Q: What does PET-OMAD-S (machine-learned potential) give for MgH2WO5 (P-1)?
A: The θ_D^el is 350.0 K.